According to HISS, a (001) slab of ordered Si0.5Ge0.5 (space group No. 91) (9.7 Å film, hydrogen-capped) has an EA of 3.35 eV.

At the HSEsol level, a (010) slab of Ga4N3As (space group No. 8) (8.4 Å film) shows an EA of 4.03 eV.

At the DFT (LDA) level, a (100) slab of magnesium dicarbide (space group No. 136) (11.8 Å film) shows an EA of 4.33 eV.

According to DFT-HSE06, a (100) slab of arsenopyrite-type FeAsSe (10.7 Å film) has an EA of 4.42 eV.

According to HSEsol, a (010) slab of ZnVO3 (space group No. 63) (20.3 Å film) has an EA of 3.92 eV.

According to TPSS, a Se_Te center in a sheet of tungsten telluride (12.5% Se) (remark: doubtful) has an EA of 3.71 eV.

According to DFT-HSE06, the (001) surface of ScGa2AlO6 (space group C2/c) (10.3 Å film) has an EA of 3.31 eV.

According to DFT-r2SCAN, a (100) slab of K2CuNbS4 (space group No. 70) (5.5 Å film) has an EA of 3.46 eV.

At the DFT-HSE06 level, a (001) slab of K2CdSnS4 (space group No. 121) (10.1 Å film) shows an EA of 5.30 eV.

According to DFT-PBEsol, a (100) slab of BaCaAsF (space group No. 129) (9.4 Å film) has an EA of 2.01 eV.

At the DFT-PBEsol level, a (100) slab of Ga2BN2P (space group No. 44) (9.6 Å film) shows an EA of 3.81 eV.

At the HSE06+D3 level, a two-dimensional crystal of GaSe2 (space group No. 2) (1 layer) shows an EA of 3.62 eV.